* polar Pca2₁ Hf0.5Zr0.5O2 with cation-site fractions of 6.25% Ga and 6.25% Ta, 0 GPa, Hf14Zr14Ga2Ta2O64 quasirandom supercell, single configuration: HSE06 on r2SCAN+rVV10 geometries (remark: not checked against measurements) calculated band gap (counting any defect levels) 5.38 eV
* antipolar Pbca phase of ZrO2 with 3.12% of the cations replaced by Al, another 3.12% by Gd and 1.56% of the O atoms removed for charge compensation, 0 GPa, Zr30AlGdO63 quasirandom supercell, single configuration: r²SCAN (remark: not checked against measurements; 4f levels left out) calculated band gap (counting any defect levels) 4.27 eV
* wurtzite Al0.67Sc0.33N with Gd on 8.33% of the cation sites, stress-free, one quasi-random Al28Sc16Gd4N48 cell, lowest unconstrained path found for polarization reversal in 48 formula units: HSE06 on r2SCAN+rVV10 geometries (remark: 4f levels left out) calculated band gap (at the transition state) 3.46 eV
* Gd-doped rocksalt Al0.75Sc0.25N with 16.7% of the cation sites substituted, 0 GPa, Al28Sc12Gd8N48 quasirandom supercell, single configuration: r2SCAN+rVV10 (remark: the same calculation in HSE06 missed its lab check; 4f levels left out) calculated band gap (counting any defect levels) 1.20 eV
* Hf-doped wurtzite AlN with Hf on 6.25% of cation sites and charge-compensating vacancies on 2.08% of cation sites, zero stress, single Al44Hf3N48 SQS, homogeneous polarization switching via the nonpolar h-BN-like phase: HSE06 on r2SCAN+rVV10 geometries calculated band gap (at the transition state) 4.23 eV
* 180° wall between polar domains on the (10-10) plane of wurtzite GaN, zigzag polarity-inversion boundary (IDB*), -1% strain along both axes perpendicular to the polar axis: HSE06 on r2SCAN+rVV10 geometries (remark: not checked against measurements; small changes of the gap are unreliable) calculated band gap (of a single domain, on the supercell's k-mesh) 3.28 eV, calculated band gap (with the walls, on the supercell's k-mesh) 3.34 eV, valence band edge relative to a single domain's -0.02 eV, conduction band edge relative to a single domain's 0.04 eV
* rock salt GaN with Dy on 25% of the cation sites, stress-free, one quasi-random Ga36Dy12N48 cell: DFT-LDA (remark: the same calculation in HSE06 missed its lab check; 4f levels left out) calculated band gap (counting any defect levels) 1.65 eV
* anatase TiO2:La,F (2 La replacing Ti, 2 F replacing O, 8-formula-unit cell), stress-free P-1 cell, most stable atomic arrangement found: HSE06 on r2SCAN+rVV10 geometries (remark: not checked against measurements; the anatase cell is partly reconstructed) calculated band gap 4.03 eV
* tetragonal (P42/nmc) Hf0.5Zr0.5O2 with Al on 12.5% of the cation sites and compensating vacancies on 3.12% of the O sites, clamped to the polar phase's (001) plane at 0% biaxial strain, in its own lowest orientation, one quasi-random Hf14Zr14Al4O62 cell: HSE06 on r2SCAN+rVV10 geometries (remark: not checked against measurements; the tetragonal cell is distorted, and is tetragonal only on average) calculated band gap (counting any defect levels) 5.46 eV
* magnesium-doped wurtzite ZnO (25% of cation sites) with dopants filling consecutive basal planes in turn, homogeneous ferroelectric switching via the layered hexagonal (h-BN-like) state, Zn36Mg12O48 supercell, zero external stress: HSE06 on r2SCAN+rVV10 geometries calculated band gap (at the transition state) 3.06 eV
* TiO2 in the α-PbO2 structure with 1 Ti replaced by Ba and 1 oxygen vacancy in a cell of 8 formula units, lowest-energy configuration found, zero stress, space group P1: HSE06 on r2SCAN+rVV10 geometries (remark: not checked against measurements; the α-PbO2-type cell is probably only metastable; the α-PbO2-type cell is partly reconstructed; the α-PbO2-type cell's phonons weren't tested) calculated band gap 4.24 eV
* scandium-doped wurtzite AlN (33.3% of cation sites) with dopants filling consecutive basal planes in turn, Al32Sc16N48 cell at its equilibrium lattice parameters: HSE06 on r2SCAN+rVV10 geometries (remark: this method missed its lab check) calculated band gap (counting any defect levels) 4.39 eV
* ZrO2 in the polar orthorhombic Pca2_1 phase, (011) film, -3% epitaxial strain: HSE06 on r2SCAN+rVV10 geometries (remark: not checked against measurements) calculated band gap 5.56 eV
* Zn+Ti co-substituted GaN in the zinc blende structure (cation site fractions: Zn 16.7%, Ti 16.7%), 0 GPa, Ga32Zn8Ti8N48 quasirandom supercell, single configuration: HSE06 on r2SCAN+rVV10 geometries (remark: this method missed its lab check) calculated band gap (counting any defect levels) 2.90 eV
* wurtzite Al0.67Sc0.33N with B on 8.33% of the cation sites, stress-free, one quasi-random Al28Sc16B4N48 cell: HSE06 on r2SCAN+rVV10 geometries (remark: this method missed its lab check) calculated band gap (counting any defect levels) 3.64 eV
* α-PbO2-type TiO2 co-doped with 1 La on Ti sites and 1 Cl on O sites in 8 formula units, lowest-energy configuration found, zero stress, space group P1: HSE06 on r2SCAN+rVV10 geometries (remark: not checked against measurements; the α-PbO2-type cell is partly reconstructed; the α-PbO2-type cell's phonons weren't tested) calculated band gap 3.95 eV
* lanthanum-doped HfO2 in the polar Pca2_1 phase, La on 12.5% of cation sites with compensating V_O on 3.12% of O sites, 0 GPa, Hf28La4O62 quasirandom supercell, single configuration: HSE06 on r2SCAN+rVV10 geometries (remark: not checked against measurements) calculated band gap (counting any defect levels) 5.64 eV
* P42/nmc ZrO2 containing 12.5 cation% Gd, 6.25 cation% Ce and compensating vacancies on 3.12% of O sites, 0 GPa, Zr26Gd4Ce2O62 quasirandom supercell, single configuration: HSE06 on r2SCAN+rVV10 geometries (remark: not checked against measurements; 4f levels left out) calculated band gap (counting any defect levels) 3.84 eV
* P21/c ZrO2 with 12.5% of the cations replaced by Sb, charge-balanced by O vacancies at 3.12% site concentration, 0 GPa, Zr28Sb4O62 quasirandom supercell, single configuration: HSE06 on r2SCAN+rVV10 geometries (remark: not checked against measurements) calculated band gap (counting any defect levels) 2.92 eV
* HfO2 in the monoclinic P21/c phase with cation-site fractions of 12.5% Gd and 6.25% Ti and a compensating O-site vacancy fraction of 3.12%, 0 GPa, Hf26Gd4Ti2O62 quasirandom supercell, single configuration: r²SCAN (remark: not checked against measurements; 4f levels left out) calculated band gap (counting any defect levels) 3.25 eV
* monoclinic (P21/c) ZrO2 with Ga on 12.5% of the cation sites and compensating vacancies on 3.12% of the O sites, clamped to the polar phase's (001) plane at +2% biaxial strain, in its own lowest orientation, one quasi-random Zr28Ga4O62 cell: HSE06 on r2SCAN+rVV10 geometries (remark: not checked against measurements) calculated band gap (counting any defect levels) 5.14 eV
* wurtzite-type Al0.75Sc0.25N with lanthanum substituted on 16.7% of the cation sites, (0001) thin film under -2% biaxial strain, one quasirandom Al28Sc12La8N48 supercell: HSE06 on r2SCAN+rVV10 geometries (remark: this method missed its lab check) calculated band gap (counting any defect levels) 3.29 eV
* HfO2 in the polar orthorhombic Pca2_1 phase, (101)-oriented film at -3% biaxial strain, lowest unconstrained polarization-switching path found for 32 formula units: HSE06 on r2SCAN+rVV10 geometries (remark: the saddle is unconfirmed) calculated band gap (at the transition state) 6.30 eV
* Eu-doped, O-deficient tetragonal HfO2 (P42/nmc) with Eu on 6.25% of cation sites and compensating vacancies on 1.56% of O sites, 0 GPa, Hf30Eu2O63 quasirandom supercell, single configuration: HSE (remark: not checked against measurements; the tetragonal cell is distorted, and is tetragonal only on average; 4f levels left out) calculated band gap (counting any defect levels) 6.12 eV